DFT results

Crystal & Symmetry & Case & Theory & Remark & Result \\
\hline
polar orthorhombic (Pca21) HfO2 with Lu on 12.5% of the cation sites and Ta on 12.5% of the cation sites & - & stress-free, one quasi-random Hf24Lu4Ta4O64 cell, lowest unconstrained path found for polarization reversal in 32 formula units & HSE06 on r2SCAN+rVV10 geometries & not checked against measurements & ferroelectric switching barrier 59.8 meV per formula unit \\
underdense amorphous InGaZnO4 of density 5.24 g/cm³ & - & O atom (bonded to 2 Ga and 1 Zn; 2.97 Å from the defect) at an O vacancy (charge +2; the missing O was bonded to 2 Ga and 2 Zn; nearest metals Zn at 1.8 Å, Zn at 2.5 Å, Ga at 2.5 Å, Ga at 2.6 Å and Zn at 3.5 Å) & LAK on r2SCAN geometries & such values missed their lab check; a learned potential made the glass; includes a lasting rearrangement of the glass; the sign means little, as η is near 1 & ¹⁷O C_Q -4.67 MHz \\
TiNi2Cu & Pmmn & a < b setting & HSE06 & not checked against measurements & ballistic conductance per unit area across the (111) plane 0.619 ×10¹⁵ S/m²; mean ballistic G/A, averaged over all planes 0.629 ×10¹⁵ S/m² \\
bare Ir(111) & - & surface Ir atom (bonded to 9 Ir, and to Si of the adsorbate; 0.1 Å above the adsorbate-free surface's top heavy atom) beside reacted SiMeCl3 (split into CH3Cl2Si (on Ir) and Cl (on Ir)), coverage 0.98 per nm² & r2SCAN on r2SCAN+rVV10 geometries & other products may be lower & ground-state Bader charge of Ir -0.63 e; final-state Bader charge of Ir, including the core-hole charge -0.74 e \\
clean TiN (100) facet & - & reaction [C2H6N]* + Ru(chd)(CO)3 → [C2H6N]Ru(chd)(CO)2* + CO (Ru(chd)(CO)3 = tricarbonyl(1,3-cyclohexadiene)ruthenium) at a full inhibitor layer of bis(dimethylamino)dimethylsilane (bound by SiMe2(NMe2)2 → SiC4H12N* + C2H6N*; 1.1 per nm²), less one molecule per cell,, cell footprint 1.78 nm², gas pressure set to 10 Pa & transition-state theory on rev-vdW-DF2//r2SCAN+rVV10 & not checked against measurements; from a constrained structure, not a true saddle; with estimated vibrations & log10 k_fwd (k_fwd in s⁻¹, adsorbed reactant) at 250 °C -8.0 \\
nickel (111) surface, bare before adsorption, with 4.8 × 10¹⁴ S atoms/cm² adsorbed & - & reaction 1/2 S2(g) → S(surface), 0.62 nm² supercell & r2SCAN+rVV10 & this method missed its lab check & mean reaction energy between zero coverage and this coverage -2.90 eV; interval-averaged reaction energy (coverage from 1.6/nm² to the current coverage) -2.93 eV \\
β-gallium oxide & - & substitutional As impurity at the O site (As_O), 3-fold Ga-coordinated O site, mean distance 1.91 Å, total magnetic moment 1 μB for q = +2 and 0 μB for q = +1, metastable configuration for q = +1 & DD-r2SCAN & one charge is never the lowest (negative U); the host also self-traps holes; such values missed their lab check & vertical emission energy for radiative hole capture at charge state +1 1.74 eV; vertical hole photoionization energy of the defect in charge state +2 4.08 eV \\
CH3CH2C(O)CHCHCHCHCH* on Mo(110) & - & - & rev-vdW-DF2 & - & closest C(ads)–Mo(surf) contact 2.17 Å; closest H(ads)–Mo(surf) contact 2.02 Å; closest O(ads)–Mo(surf) contact 2.13 Å; d_max(C-C) within the adsorbate 1.54 Å; d_max(C-H) within the adsorbate 1.16 Å; adsorbate C–O bond length 1.38 Å \\
gaseous IrF6 & - & name: iridium hexafluoride & ωB97M-V//ωB97X-D3(BJ) & not checked against measurements; includes a large, rough spin-orbit shift & adiabatic electron affinity E_ea 6.02 eV \\
tetragonal (P42/nmc) phase of HfO2 doped with Ba on 6.25% of cation sites, with 3.12% of the O sites vacant for charge compensation & - & in-plane lattice fixed to the polar phase's (001) plane at +2% biaxial strain, most stable orientation of this phase, one Hf30Ba2O62 special quasirandom structure & LDA & not checked against measurements; the tetragonal cell is distorted, and is tetragonal only on average & minimum pseudocubic lattice parameter 4.998 Å; intermediate axis length of the pseudocubic unit cell 5.072 Å; length of the longest pseudocubic cell edge 5.330 Å \\
H-terminated Si(100)-(2×1), one H per surface dimer atom & - & reaction GeCl4 → GeCl3* + Cl*, surface cell area 1.18 nm² & rev-vdW-DF2//r2SCAN+rVV10 & r2SCAN+rVV10 missed its lab check on barriers & reaction barrier from the adsorbed state 2.03 eV; E_TS relative to the separated reactants 1.72 eV \\
bare Cu(111) & - & reaction B2H6 → H* + B2H5* (dissociative adsorption), 0.88 nm² cell & transition-state theory on r2SCAN+rVV10 & this method missed its lab check on barriers & log rate (base 10, s⁻¹ per free site) with the gas at 1 Torr as the initial state, at 100 °C 2.3; log rate (base 10, s⁻¹ per free site) with the gas at 1 Torr as the initial state, at 200 °C 2.2; log rate (base 10, s⁻¹ per free site) with the gas at 1 Torr as the initial state, at 300 °C 2.3; log rate (base 10, s⁻¹ per free site) with the gas at 1 Torr as the initial state, at 400 °C 2.3; lg(k/s⁻¹), adsorbed state → TS, at 100 °C 9.0; lg(k/s⁻¹), adsorbed state → TS, at 200 °C 9.7 \\
CF2 on the chlorinated monoclinic HfO2 (-111) surface (Cl: 2.3 terminal, 6.9 bridging per nm²) & - & intact molecule, surface coverage 0.76 nm^-2 & r2SCAN+rVV10 & at best metastable, as a reacted form is lower in r2SCAN+rVV10 & shortest bond length between an C atom of the adsorbate and an Hf atom of the surface 2.41 Å; largest-magnitude change in C-F bond length on adsorption (signed) -0.012 Å \\
N occupying the oxygen site in a-In2O3 & - & for E_F at the conduction band minimum and ½N2 and ½O2 reservoirs, at the oxygen site formerly bound to indium at 2.02, 2.10 and 2.16 Å & HSE06 & a learned potential made the glass; not checked against measurements, and a related check on crystals missed; one site in one model & defect formation energy E^f[X^q] for q = +1 5.04 eV; defect formation energy E^f[X^q] for q = -1 4.68 eV \\
F_Si in MoSi2(112) (tetragonal phase, Si termination, depth 0.5 Å) & - & F moves off-site on relaxation & RPBE on rescaled rev-vdW-DF2 geometries & the same calculation in rev-vdW-DF2 missed its lab check on pure metals; metastable, as a structure with a displaced host atom lies lower & F-for-Si substitutional energy with μ(F) = E(HF, gas) − ½E(H2, gas) and μ(Si) = E(solid Si) per atom 0.08 eV; solute segregation energy (zero at the corresponding site 4.4 Å deep, negative where this site is more stable) -3.69 eV \\
zirconium diboride & P6/mmm & H_i migration & PBEsol on rescaled r2SCAN geometries & not checked against measurements & activation barrier for 3D migration neglecting zero-point vibrational energy 1.17 eV; migration energy E_m for three-dimensional diffusion including r2SCAN ZPE 1.12 eV \\